DFT results

At the r2SCAN level, W2B (ditungsten boride) in I4/mcm shows a shear modulus of 168 GPa, a Young's modulus of 435 GPa, a Poisson ratio of 0.29, a density of 17.1 g/cm³, a hydrostatic bulk modulus of 349 GPa and a universal anisotropy index of 0.03. In the lab, it shows a density of 17.14 g/cm³ (γ, tetragonal).